Calculated properties

[PET-OMat-S (machine-learned potential)] rhombohedral Cr₃Mo₃Si₂ in R32, 1 + 1 superlattice: formation energy = -0.27 eV/atom